We ran LAK on r2SCAN geometries on a Zn atom (bonded to 4 O; 3.48 Å from the defect) at interstitial H (charge +1; as a hydroxyl; nearest metals Zn at 2.7 Å, Zn at 2.7 Å, Zn at 2.7 Å, Zn at 3.5 Å and In at 3.8 Å) in a-InGaZnO4 (low density, 5.24 g/cc) (remark: such values missed their lab check; a learned potential made the glass) and found that its electric quadrupole interaction constant C_Q(⁶⁷Zn) is 28.5 MHz.